Calculated properties

Crystal, Symmetry, System, Theory, Incompressibility [GPa]
Mn₂Fe₄SnSi, P4/mmm, (1+1) SL, PET-OMat-S (machine-learned potential), 169
Hf₂Zr₄Pt₃Rh₃, Pmmm, (1+1) SL, PET-MAD-S 1.6 (machine-learned potential), 166
Nb₂RuCo₃, R3̄m, -, PET-OMat-S (machine-learned potential), 224
Rb2Cu2SSe, Amm2, -, PET-MAD-S 1.6 (machine-learned potential), 18
Ca₄CdPb₂, R3̄m, -, MACE-MPA-0 (machine-learned potential), 28
Ni₂GaSnAl, P2/c, (2+2) SL, PET-OMat-S (machine-learned potential), 113
MgAu₂Al, P6₃/mmc, -, PET-OMAD-S (machine-learned potential), 105
CoFeAl₄, P4/mmm, -, DFT (PBEsol), 153
Y₂FeAu, P4/mmm, -, PET-OMat-S (machine-learned potential), 66
LaFeGe, P4/nmm, -, r2SCAN meta-GGA, 64
Co₈FeAg, P2/m, (1+1) SL, MACE-MPA-0 (machine-learned potential), 171
ScInTe₂, P3̄m1, (1+1) SL, PET-OMat-S (machine-learned potential), 32